Calculations on an N dangling bond (backed by two Si) near the interface of Si$_{2}$N$_{2}$O on Si(001) (0.9 Å into the amorphous Si2N2O from interface 1, total charge 0, reaction: N-H → bare N + H in a nearby bond) with HISS (remark: one path at one site in one model; the atom ends bonded to another, not bare; the bonds that change differ from those named; not checked against measurements) yield an energy of the final state relative to the neutral passivated site alone of 0.89 eV.